Calculated properties

When Hg3 Pb2 S2 Te3 (Cm) (cell parameters taken from Cd2Hg3S2Te3) is calculated with r2SCAN, the mean distance to the nearest neighbour is 2.666 Å and the mean distance from the Pb site to its 4 nearest neighbours is 2.992 Å. We ran PET-OMAD-S (machine-learned potential) on Sn2Ge2SeTe3 (I4/mmm) and found that its volume is 27.3 Å³ per atom. When CdZn3S3Te (R3m) is calculated with Stillinger-Weber (force field) (remark: without LO-TO splitting), the top optical phonon is 435 cm⁻¹. We ran HSE06 on Fe1 Ge1 Mn1 (Pmmn) (under 4 GPa pressure) and found that its net moment is 2.29 μB per atom. We ran PBEsol on GaAl3BP5 (R3m) (+1% biaxial strain in the (10-10) plane, other dimensions held) and found that its mean electron mass is 0.21 electron masses. We ran PBEsol on Co2 Cu2 Ni1 (C2/m) and found that its lattice constant a is 8.246 Å, its lattice constant b is 2.466 Å, its lattice constant c is 6.081 Å, its density is 9.362 g/cm³, its mean distance to the nearest neighbour is 2.414 Å and its β of the conventional cell is 119.4 °. We ran PBEsol on Pd5Zn3 (Cmmm) (+3% biaxial strain in the (010) plane, other dimensions held) and found that its density of states within about 0.2 eV of the Fermi level is 0.392 states/eV per atom, its energy relative to the unstrained cell is 26.49 meV/atom and its mean in-plane stress, positive in tension is 9.487 GPa. When Mg1 Pb3 Sn1 Te5 (R3m) is calculated with r2SCAN, the hole mass (harmonic mean over directions) is 0.125 m_e. When BaHfSe3 (Amm2) is calculated with HSE06, the computed smallest direct gap is 1.361 eV and the median energy of the optical transitions is 4.170 eV. When Cs2 I6 Po1 (Fm-3m) ((110)-plane biaxial strain: +4.5%) is calculated with rev-vdW-DF2, the energy relative to the unstrained cell is 12.73 meV/atom and the mean in-plane stress, positive in tension is 0.904 GPa. When B5H9 (pentaborane(9)) (I4mm) is calculated with HSE06+D3(BJ), the computed smallest direct gap is 6.924 eV and the median energy of the optical transitions is 10.72 eV. When Pb3ZrTi2O9 (Pm) (+1.6% uniaxial strain along [001]) is calculated with r2SCAN (remark: doubtful), the mean electron mass is 1.12 electron masses. When F6 Mg1 V1 (C2/m) is calculated with r2SCAN, the lattice constant a is 17.14 Å, the lattice constant b is 5.447 Å, the lattice constant c is 7.497 Å, the density is 2.990 g/cm³, the mean distance to the nearest neighbour is 1.824 Å and the β of the conventional cell is 115.7 °. We ran PBEsol on In1 Pd5 Zr4 (P4/mmm) and found that its lowest optical phonon at the zone centre (negative if imaginary) is 38.06 cm⁻¹. We ran WC on Ag1 Cu7 (P-6m2) and found that its density of states within about 0.2 eV of the Fermi level is 0.351 states/eV per atom. We ran PBEsol on Ca1 Nb1 O6 V1 (Cm) ([010]–[100] shear strain: +4.5%) (remark: doubtful) and found that its hole mass (harmonic mean over directions) is 3.301 m_e.